Simulation summary

DFT (PBEsol) gives the (01-15) facet of beryllium aluminum titanium nitride (Be3AlTi4N7) (P3m1) a surface energy σ of 2.0 J/m^2.
DFT (r2SCAN) gives the (30-31) facet of vanadium molybdenum nitride (VMo3N4) (P6_3mc) a surface energy σ of 2.4 J/m^2.
DFT (r2SCAN) gives the (21-31) facet of vanadium cobalt beryllium boride (V3CoBe3B2) (P-62m) (NM calculation) a surface energy σ of 3.3 J/m^2.
r2SCAN+rVV10 predicts that the (-111) surface of (C2H6)(CH4)(HCl)2(PBrF2) (P1) (remark: perhaps lowered by a distortion) has a surface energy σ of 0.1 J/m^2.